Computed values

r²SCAN on HSE06 geometries predicts that Ni_Al in AlN (charge +1, spin 1, about C3v symmetry, nucleus: Al with 4 N at 1.89 Å, 5.03 Å from the atom with the most spin) (remark: may be spin-contaminated; the isotropic part lacks core polarization) has an isotropic hyperfine parameter a for ²⁷Al of -0.37 MHz and a ²⁷Al dipolar hyperfine coupling b (A∥ = a_iso + 2b) of 0.09 MHz.
PBEsol on HSE06 geometries predicts that the Ga_Al–Y_Al complex in sapphire (Al2O3) (charge -1, spin 1/2, about C1 symmetry, nucleus: Al with 6 O at 1.70 to 2.05 Å, 3.82 Å from the atom with the most spin) (remark: this charge is never the stable one; the isotropic part lacks core polarization) has an isotropic hyperfine parameter a for ²⁷Al of 29.9 MHz and a ²⁷Al dipolar hyperfine coupling b (A∥ = a_iso + 2b) of 1.26 MHz.